Relaxed structures from a DFT study of the aqueous cleavage of the Al-N bond of AlCl2(H2O)-NH2 (a cluster model of AlN) by OH⁻; 3 further explicit waters, hydrolysis

They can include metastable forms and fragments. Learned potentials proposed many of the starting structures.

The reactants' complex (1 Al, 2 Cl, 11 H, 1 N and 5 O atoms, charge -1, singlet), relaxed in B3LYP-D4 in a continuum of water:
20
pbc="F F F"
O -0.964 -1.046 0.571
Al -0.927 0.723 0.856
Cl -0.796 1.405 2.982
Cl -3.33 0.799 0.806
N 1.113 0.602 0.768
O 0.33 -1.548 -1.844
O -0.836 1.967 -0.423
O 0.806 -2.646 1.855
O 0.469 1.16 -2.63
H -1.856 -1.42 0.545
H 1.497 -0.056 1.452
H 1.429 0.281 -0.153
H 1.567 1.503 0.937
H 0.432 -0.629 -2.179
H 0.15 -2.072 1.38
H -1.702 2.311 -0.683
H 1.404 -2.956 1.16
H -0.147 -1.428 -0.99
H 0.001 1.511 -1.821
H 1.36 1.54 -2.589

The products' complex (1 Al, 2 Cl, 11 H, 1 N and 5 O atoms, charge -1, singlet), relaxed in B3LYP-D4 in a continuum of water:
20
pbc="F F F"
O 0.492 0.13 -0.11
Al 0.303 0.483 1.588
Cl -0.423 2.533 1.877
Cl 2.222 0.332 2.635
N 2.527 1.337 -1.508
O -1.861 0.384 -1.435
O -0.853 -0.671 2.22
O 0.019 -2.519 -0.704
O -2.591 -1.694 0.35
H 1.236 0.571 -0.621
H 2.496 2.356 -1.418
H 2.511 1.132 -2.511
H 3.445 1.043 -1.165
H -0.978 0.356 -0.975
H -0.913 -2.51 -0.41
H -1.15 -0.581 3.136
H 0.297 -1.588 -0.52
H -2.236 1.245 -1.199
H -2.029 -1.357 1.091
H -2.511 -0.982 -0.322

The products' complex (1 Al, 2 Cl, 11 H, 1 N and 5 O atoms, charge -1, singlet), relaxed in B3LYP-D4 in a continuum of water:
20
pbc="F F F"
O -0.41 -1.707 1.15
Al 0.406 -0.15 1.492
Cl -1.116 0.268 3.341
Cl 1.893 -0.591 -0.434
N -1.095 -1.84 -1.472
O -0.193 1.325 0.654
O 1.816 -0.05 2.559
O -1.29 0.961 -1.773
O 1.852 2.682 -0.538
H -1.161 -1.857 1.743
H -1.19 -0.832 -1.735
H -0.342 -2.267 -2.02
H -0.849 -1.878 -0.437
H -1.971 -2.337 -1.657
H 2.32 1.863 -0.778
H 2.641 -0.192 2.072
H -0.866 1.127 -0.884
H -0.828 1.814 1.2
H 1.063 2.313 -0.066
H -0.678 1.348 -2.417
